Computed values

According to RPBE at r²SCAN's lattice, a Mg substitutional on Si neighboring a vanadium substitutional on Si in 4H-SiC (P63mc) (polytype 4H, total charge Q = 0, local symmetry Cs) has an average Mg–C bond length (4 bonds of the defect Mg, 96-site supercell, single k-point) of 2.098 Å.